First-principles data

[HISS + one-dimensional multiphonon theory with HSE06 coupling] zircon-type hafnium silicate, Si_Hf, N↑ − N↓ equivalent to 0 μB at q = 0 and 1 μB at q = -1 (remark: from an extrapolated curve; such values missed their lab check badly, and real capture can be far faster): direct non-radiative multiphonon capture cross-section for electrons at 300 K, defect initially in charge state 0 = 4.7e-15 cm²
[DD-r²SCAN + one-dimensional multiphonon theory with HSE06 coupling] rutile germanium dioxide in P4₂/mnm, no. 136, V_Ge, N↑ − N↓ equivalent to 2 μB at q = -2 and 1 μB at q = -3 (remark: the carrier changes its orbital on the way; from an extrapolated curve; other routes probably dominate; such values missed their lab check badly, and real capture can be far faster): hole capture cross section by direct multiphonon emission at 300 K for the defect in charge state -3 = 4.4e-16 cm²